DFT results

Ni (Fm-3m, no. 225), He bound to a monovacancy, ferromagnetic, He next to 12 Ni, including the vacancy's formation, He taken from He gas; r²SCAN on rescaled RPBE geometries (remark: not checked against measurements; this functional tends to overestimate metals' moments); solution energy E$_{sol}$ excluding zero-point energy: 3.48 eV; solution energy including RPBE zero-point energy: 3.56 eV
RhCl* + * → Rh* + Cl* on Rh(211), with * a surface site; rev-vdW-DF2 (remark: this method puts whole depositions too far uphill); energy change of the surface reaction, each species adsorbed on its own: -0.03 eV